Calculated properties

W substituting for Al at the (101)[010] symmetric tilt grain boundary in θ-CuAl2, 1.08 solute atoms per nm² | DFT-r2SCAN (remark: a lower structure of the clean boundary exists) | shortest W–Al interatomic distance 2.62 Å | shortest W–Cu interatomic distance 2.78 Å | expansion normal to the boundary relative to the clean boundary -0.01 Å